Formula & Space group & Case & Functional & Result \\
\hline
La2NiO4 & Cmce & (001) surface, ending in half a plane of O over O & r²SCAN+U & outer atoms move out from slab middle (O) -0.33 Å \\
YNiSi3(010) & No. 65 & terminated by 2 Si over Ni & r2SCAN & outer atoms move out from slab middle (Si) 0.23 Å \\
LaNi2As2 & P4/nmm & (100) surface, ending in LaNi2As2 over LaNi2As2 & r2SCAN & outer atoms move out from slab middle (La) -0.10 Å \\
zirconium(IV) oxide(100) & No. 137 & terminated by half a plane of ZrO2 over ZrO2 & r2SCAN & outer atoms move out from slab middle (Zr) -0.32 Å; outer atoms move out from slab middle (O) -0.08 Å \\
α-hydrogen iodate(100) & - & terminated by O over H, I and O & r²SCAN+rVV10 & outer atoms move out from slab middle (O) 0.10 Å \\
lithium nitrate(10-11) & No. 167 & terminated by half a plane of LiO2 over NO & r2SCAN & outer atoms move out from slab middle (Li) -0.46 Å \\
CsCeF5(010) & No. 14 & terminated by 2 Cs over 4 F & r2SCAN & outer atoms move out from slab middle (Cs) -0.38 Å \\
Y2S3 & Pnma & (100) surface, ending in S over Y and S & r2SCAN & outer atoms move out from slab middle (S) 0.08 Å \\
tetragonal Nb5Ge3(101) & - & terminated by half a plane of Ge over Nb & r2SCAN & outer atoms move out from slab middle (Ge) -0.21 Å \\
BaCr2As2 & I4/mmm & (101) surface, ending in As over Cr & r2SCAN & outer atoms move out from slab middle (As) -0.02 Å \\
C18H10N4O4Zn & P-1 & (01-1) surface, ending in half a plane of C over H & r²SCAN+rVV10 & outer atoms move out from slab middle (C) -0.38 Å \\
Ba4Ru3O10(010) & No. 64 & terminated by O over Ba and RuO & r2SCAN & outer atoms move out from slab middle (O) -0.01 Å \\
Gd3RuO7 & Cmcm & (101) surface, ending in half a plane of O over O and O & r2SCAN & outer atoms move out from slab middle (O) -0.16 Å \\
BaGeSiS4 & P21/m & (10-1) surface, ending in S over Ba & r²SCAN+rVV10 & outer atoms move out from slab middle (S) -0.03 Å \\
Sr2ZnBiP & P21/m & (100) surface, ending in P over Sr & r²SCAN+rVV10 & outer atoms move out from slab middle (P) 0.12 Å \\
BaAgP3O9 & P212121 & (001) surface, ending in O over O and BaO & r2SCAN & outer atoms move out from slab middle (O) 0.05 Å \\
BaSrZn2Sn2(0001) & No. 164 & terminated by half a plane of Sr over ZnSn & r2SCAN & outer atoms move out from slab middle (Sr) -0.45 Å \\
Sc4TiN5(101) & No. 139 & terminated by half a plane of N over Sc, N, Sc, N and Ti & r2SCAN & outer atoms move out from slab middle (N) -0.25 Å \\
CaMgOS(010) & No. 29 & terminated by CaS over MgO & r2SCAN & outer atoms move out from slab middle (Ca) -0.06 Å; outer atoms move out from slab middle (S) 0.05 Å \\
Mg5CrRh6(001) & No. 71 & terminated by Mg2Rh2 over MgCrRh2 & r2SCAN & outer atoms move out from slab middle (Rh) -0.15 Å \\
Ag3F4(10-11) & No. 176 & terminated by AgF2 over Ag & r2SCAN & outer atoms move out from slab middle (Ag) -0.41 Å \\
Na2VO(P2O7) & No. 14 & (010) slab, terminated by Na over O and O & r²SCAN+U & outer atoms move out from slab middle (Na) -0.95 Å \\
B27 YCu(102) & - & terminated by 2 Cu over Y & r2SCAN & outer atoms move out from slab middle (Cu) -0.23 Å \\
IrAu4Zn5(001) & No. 123 & terminated by half a plane of Zn over Au, Zn, Au, Zn and Ir & r2SCAN & outer atoms move out from slab middle (Zn) -0.28 Å \\